Mg3MnH7 in P63/mmc, (10-10) surface, ending in Mg2H3 over 4 H, from the bulk band edges by r²SCAN => E_vac − E_CBM 1.48 eV